Computed values

compound  space group  method  σ_abs/V for a small spherical nanoparticle in water at λ = 400–700 nm [μm²/μm³]  σ_abs/V for a small spherical nanoparticle in water at λ = 700–1350 nm [μm²/μm³]
Rh₂CeAs₂  P4/nmm, no. 129  r2SCAN  16  5.9